First-principles data

CoO4TiV (Cm)
functional: PBEsol
formation energy: -2.13 eV per atom